Simulation summary

formula, space group, system, functional, energy relative to the unstrained cell [meV/atom], "uniaxial stress, positive in tension [GPa]"
wurtzite cadmium selenide, "P6₃mc, #186", uniaxial [112̄0] strain of -2.25%, SOGGA, 1.976, -0.946